{"formula": "subsurface nitrogen occupying an interstitial position in Ir(111)", "case": "adsorbate density 10.3 N nm⁻² (6/cell), lowest-energy position of the weakest-bound atom for depths from 2.15 to 4.3 Å, remaining adsorbates on the surface", "xc": "r2SCAN+rVV10 on rescaled rev-vdW-DF2 geometries", "remark": "the same calculation in rev-vdW-DF2 missed its lab check on pure metals; reference state: metastable, as a structure with two adatoms bonded lies lower", "energy relative to the adsorbed state N* [eV]": 1.64}
{"formula": "Rh_5 on clean monoclinic HfO2(-111)", "case": "most favorable adsorption geometry found, cluster unreacted with the surface", "xc": "PBEsol", "remark": "the same calculation in r2SCAN+rVV10 missed its lab check", "energy per metal atom referenced to the bulk phase of the metal [eV]": 2.03, "average energy per atom needed to remove all atoms of the cluster from the surface to vacuum as free atoms [eV]": 4.64, "dissociation energy into adsorbed 3-atom and 2-atom clusters [eV]": 2.67}
{"formula": "non-crystalline InGaZnO4 formed by cooling at 270 kelvin per picosecond", "case": "Ga atom (bonded to 5 O; 3.61 Å from the defect) at interstitial H (charge -1; as a hydroxyl; nearest metals Ga at 2.2 Å, In at 2.6 Å, In at 2.6 Å, Zn at 2.9 Å and In at 3.4 Å)", "xc": "r²SCAN", "remark": "such values missed their lab check; a learned potential made the glass; it may ionize in a larger cell; metals trap two of the electrons, and in HSE06 such forms are almost never as stable as charge +1", "gallium-71 quadrupolar coupling C_Q [MHz]": 12.0, "EFG tensor asymmetry": 0.75}
{"formula": "Yb:ZrO2 in the antipolar Pbca phase, 18.8 cation% Yb, with compensating V_O on 4.69% of O sites", "case": "zero stress, one Zr26Yb6O61 special quasirandom structure (SQS)", "xc": "HSE06 on r2SCAN+rVV10 geometries", "remark": "not checked against measurements; the polar phase is strongly distorted; a more distorted form of the stress-free antipolar phase is lower", "energy relative to the polar orthorhombic Pca2_1 phase [meV per formula unit]": 4.1}
{"formula": "the transition state of the gas-phase protolysis WO2Cl2 + HI → WO2ClI + HCl", "case": "singlet path", "xc": "ωB97X-D3(BJ)", "H-Cl distance (forming bond) [Å]": 1.69, "forming-bond H-Cl Mayer BO": 0.31}
{"formula": "hydrogenated amorphous silicon nitride (SiN:H) with 20% H (modelled as Si44N62H26)", "case": "reaction Si-H + H2 → Si-H + H2 of one molecule with one Si-H bond, at one 1.47 Å bond picked for a low product, with the attacked Si bonded to 1 H and 3 N, and the leaving H to 1 Si", "xc": "transition-state theory on r2SCAN+rVV10", "remark": "not checked against measurements; the glass is a bond-switching model; other bonds change too; may be several orders of magnitude too high; no tunnelling or back reaction", "base-10 logarithm of the unimolecular rate constant in s⁻¹ for reaction of the pre-reactive complex at 25 °C": -33.4, "common logarithm of the rate per bond in s⁻¹ at sorption equilibrium with 1 bar of gas at 25 °C": -34.8}
{"formula": "clean Ru(0001)", "case": "1,3-dimethylimidazol-2-ylidene adsorbed, lateral cell area 1.01 nm², under 10 Pa of gas", "xc": "transition-state theory on optB88-vdW//r2SCAN+rVV10", "remark": "not checked against measurements", "log10 of the equilibrium fractional coverage by the intact molecule at 250 °C, ignoring reactions": 0.0}
{"formula": "gaseous MnBr(CO)2", "case": "name: bromodicarbonylmanganese", "xc": "ωB97M-V//ωB97X-D3(BJ)", "remark": "a ground state's spin is unsure; spin-contaminated", "energy change on structural relaxation of the anion after vertical electron attachment [eV]": -0.41}